tetragonal Ga2Se6Sr3 (I4/mmm) was studied in r2SCAN meta-GGA, where its mass per unit volume equals 4.793 g/cm3, its average nearest-neighbor distance equals 2.645 angstrom, its unit-cell parameter a equals 4.899 angstrom, its c-axis lattice parameter equals 25.30 angstrom and its average distance from the Se site to its first coordination shell equals 2.519 angstrom.